Y₂RhNi₃Ga₄ [#21], substitutional iron on the nickel site (FeNi) (4-fold site), 1-in-9 replacement; r2SCAN; N(E) within ~0.4 eV of EF: 0.584 states/eV per atom; spin polarization around the Fermi energy: -2.26 %; net μ_spin per cell: 2.409 μB; highest spin magnetic moment among all atomic sites: 2.897 μB
Sc3Rh2Al [P4/mmm], neutral Rh-on-Sc antisite (next to 4 Al, 4 Rh and 6 Sc), 24-atom cell; vdW-DF-cx; N(E) within ~0.4 eV of EF: 0.572 states/eV per atom